Calculated properties

crystal, system, method, remark, isotropic ⁶⁹Ga hyperfine coupling a [MHz], axial ⁶⁹Ga hyperfine coupling b (A∥ = a + 2b) [MHz]
As1 Ga1, "B(Ga)–V(As) complex, charge 0, spin 1/2, about Cs symmetry, nucleus: Ga with 4 As at 2.44 to 2.49 Å, 3.9 Å from the atom with the most spin, mean of 2 alike", PBEsol on HSE06 geometries, this charge is never the stable one; the isotropic part lacks core polarization, 68.7, 1.24
Ga1 N1, "Sr(Ga), charge 0, spin 1/2, about Cs symmetry, nucleus: Ga with 4 N at 1.92 to 1.96 Å, 1.96 Å from the atom with the most spin, mean of 2 alike", DD-PBE0 on HSE06 geometries, the isotropic part lacks core polarization, -80.1, -1.22
β-Ga₂O₃, "Sr(Ga), charge 0, spin 1/2, on the Ga site with 6 O at a mean 2.00 Å, about C1 symmetry, nucleus: Ga with 6 O at 1.93 to 2.06 Å, 4.1 Å from the atom with the most spin", hybrid DFT (HSE06), "a lower, rearranged state exists; the isotropic part lacks core polarization", -28.9, 2.00